HSE06 run on Al3InSe4 (Pm-3m), +1.6% uniaxial strain along [110] finished: lowest zone-center optical phonon frequency (negative if imaginary) = 31.54 cm-1
LDA run on BaCaCdAs2 (Cmc21) finished: electron effective mass = 0.10 m_e
PET-MAD-S 1.6 (machine-learned potential) run on Ba2ZrPbO6 (Fm-3m), +1% uniaxial strain along [111] finished: E_strain = 0.907 meV per atom, uniaxial stress (tension positive) = 1.902 GPa
LDA run on AuMg2GaO4 (I-42m) (remark: doubtful: it includes the strain energy of another functional's geometry) finished: ΔHf = -1.96 eV/atom
GGA-PBEsol run on MgCd2ZnS4 (P3m1) finished: lowest zone-center optical phonon frequency (negative if imaginary) = 34.89 cm-1, one-third of the trace of the high-frequency dielectric tensor = 5.627, Tr(κL)/3 at 300 K = 7.923 W/mK, lattice contribution to the thermal conductivity normal to the c axis at 300 K = 8.918 W/mK, κl,avg (300 K, no isotope scattering) = 8.168 W/mK, long-wavelength refractive index n∞ averaged over polarisation directions = 2.372
MACE-MPA-0 (machine-learned potential) run on Sr2TiSnO6 (I4/m) finished: highest Γ-point phonon frequency of the simulation cell = 742.8 cm-1
GGA-PBEsol run on 10H-SiC (P3m1), at 12 GPa finished: lowest zone-center optical phonon frequency (negative if imaginary) = 90.03 cm-1, one-third of the trace of the high-frequency dielectric tensor = 7.073, long-wavelength refractive index n∞ averaged over polarisation directions = 2.659, birefringence Δn (ne − no) = 0.054; vs experiment: SiC (moissanite, P63mc) at ambient pressure: size of the birefringence 0.043 (synthetic); SiC (phase not stated) at ambient pressure: electronic permittivity 6.7 (approximate); SiC (wurtzite, P63mc) at ambient pressure: refractive index 2.648 (at 589.5 nm)
rVV10 run on CoNiF2Br2 (Pm) finished: cell volume per atom = 18.8 Å3/atom